First-principles data

crystal optics for second-harmonic generation (r²SCAN's bands, shifted to HSE06's gap) gives monoclinic Cs$_{8}$Zn$_{3}$BeTi$_{4}$O$_{16}$ (C2, no. 5) (wavelength: 1064) a birefringence at 1064 nm of 0.003.